Calculated properties

1. In2Hf6N (P-3m1), (0001)-oriented surface, slab thickness = 20.4 Å: HSE06 (remark: doubtful: it includes the strain energy of another functional's geometry) surface energy per unit area 1.84 J m⁻²